First-principles data

formula	case	theory	remark	result
SiF4 adsorbed on bare bixbyite In2O3(111)	coverage 0.56 per nm², intact	r2SCAN+rVV10	at best metastable, as a reacted form is lower in r2SCAN+rVV10	deformation energy of the surface 0.77 eV; deformation energy of the adsorbate 3.75 eV; interaction energy of the deformed adsorbate and surface -6.10 eV; nonlocal dispersion term of the adsorption energy -0.32 eV; zero-point energy change on adsorption 0.02 eV; highest harmonic wavenumber of the adsorbate 952 cm-1
pyridine adsorbed on Cu(100), with half a layer of Cl in fourfold hollows (c(2×2))	coverage 0.99 per nm², intact	r2SCAN+rVV10	-	deformation energy of the surface 0.01 eV; deformation energy of the adsorbate 0.00 eV; interaction energy of the deformed adsorbate and surface -0.36 eV; nonlocal dispersion term of the adsorption energy -0.27 eV
Ta(NtBu)(NEt2)3 adsorbed on bare Al(111)	coverage 0.69 per nm², intact	r2SCAN+rVV10	partly dissociated, with a bond stretched by over 18%	deformation energy of the surface 0.70 eV; deformation energy of the adsorbate 4.13 eV; interaction energy of the deformed adsorbate and surface -5.87 eV; nonlocal dispersion term of the adsorption energy -1.22 eV
Ta(NtBu)(NEt2)3 adsorbed on bare β-Ga2O3(010)	coverage 0.49 per nm², intact	r2SCAN+rVV10	the surface is metastable, as it has a lower form	deformation energy of the surface 1.24 eV; deformation energy of the adsorbate 2.22 eV; interaction energy of the deformed adsorbate and surface -7.54 eV; nonlocal dispersion term of the adsorption energy -1.36 eV